Computed values

crystal, symmetry, functional, result
cubic francium rubidium plutonium chloride Fr2RbPuCl6, Fm-3m, r2SCAN+U, E_form -2.34 eV atom⁻¹
Ba2Rh2Zn3, C2/m, DFT-r2SCAN, C11 89.5 GPa; C12 31.9 GPa; C13 36.9 GPa; C22 109 GPa; C23 61.8 GPa; C33 87.7 GPa
cubic intermetallic ErTl3, Pm-3m, DFT-r2SCAN, E_form -0.26 eV atom⁻¹
hexagonal lanthanum platinum antimonide La6PtSb2, P-62m, r2SCAN+rVV10, DOS at the Fermi level 0.71 per eV per atom
monoclinic Hf5O2N5, C2/m, DFT-r2SCAN, DOS at the Fermi level 0.077 per eV per atom
trigonal intermetallic Nb3Fe7CoAl, P3m1, DFT-r2SCAN, "ωp 2.21 eV; vF,rms 1.91 ×10⁵ m/s; electrical resistivity times electron MFP 21.2 ×10⁻¹⁶ Ω m²; lowest free-carrier plasma energy 1.71 eV; ωp,max 2.42 eV; best-axis ρλ 17.8 ×10⁻¹⁶ Ω m²"
hexagonal uranium niobium boride UNbB4, P6/mmm, DFT-r2SCAN, bare Drude plasma energy 3.48 eV; minimum unscreened ħω_p over polarizations 2.46 eV; lowest plasmon excitation energy 21.05 eV; plasmonic quality factor −ε1/ε2 at 633 nm 0.01; solar absorptance αs (opaque) 40 %; VLT (10 nm film) 18 %
tetragonal intermetallic SrZn3Ga, I4mm, DFT-r2SCAN, calculated energy band gap 0.00 eV
triclinic C26H38N6S2, P-1, r2SCAN+rVV10, C11 23.1 GPa; C12 9.9 GPa; C13 9.6 GPa; C22 14.9 GPa; C23 11.3 GPa; C33 17.0 GPa
cubic intermetallic MgHfIrCu, F-43m, DFT-r2SCAN, CIE L* 69; colour parameter a* 3; b* 1; C* value in CIELAB color space 3
triclinic Li8Be5(BO3)6, P-1, r2SCAN shifted to the HSE06 gap, real part of the refractive index at 589 nm with the electric field 38° off the b axis 1.56; n(589 nm) at 21° from the a axis 1.62; principal refractive index at 589 nm (axis inclined 54° to c) 1.62
tetragonal Sr4PS2Cl, I4/mmm, DFT-HSE06, calculated lowest direct bandgap 1.98 eV; calculated band gap with SOC 1.95 eV